compound; system; theory; near-Fermi-level density of states (DOS, window half-width ≈ 0.4 eV) [states/eV per atom]; degree of spin polarisation around EF [%]; highest spin magnetic moment among all atomic sites [μB]
Ni; substitutional Pb atom (Pb_{Ni}), substituted fraction x = 1/27; DFT (r2SCAN); 1.219; -71.59; 0.743